DFT results

crystal, space group, method, result
BiSr4Se2I, "I4/mmm, No. 139", HSEsol, calculated Eg 1.43 eV
calcium thioaluminate, "Fddd, No. 70", "PBEsol, at the ground state's structure", estimated EC − E_5d(Ce³⁺) 1.47 eV